DFT results

CaPb<sub>2</sub>Te<sub>3</sub> (Immm), [010] axis strained uniaxially by -0.5% by r²SCAN => a 4.592 angstrom, lattice parameter b 6.460 angstrom, lattice constant c 13.82 angstrom, mass density 6.782 g/cm3, mean nearest-neighbour distance 3.223 angstrom, shortest Ca–neighbor distance in the first coordination shell 3.215 angstrom
AlSb (F-43m) by r²SCAN => mass density 4.178 g/cm3, mean nearest-neighbour distance 2.678 angstrom, a 6.184 angstrom, ⟨d⟩ from the Al site to its 4 NNs 2.678 angstrom; vs measured: density 4.26 g/cm³ (300 K), a = 6.126 Å (X-ray diffraction)
KAg3CdC6N6 (P312), +1% biaxial strain in the (0001) plane by r²SCAN => a 6.831 angstrom, lattice constant c 8.434 angstrom, mass density 3.075 g/cm3, mean nearest-neighbour distance 1.488 angstrom, shortest N–neighbor distance in the first coordination shell 1.165 angstrom, d<sub>max</sub> from N to its first coordination shell 1.165 angstrom
CrHf<sub>2</sub>Pd (Fm-3m) by TASK => average DOS within approximately ±0.2 eV of the Fermi level 0.505 states/eV per atom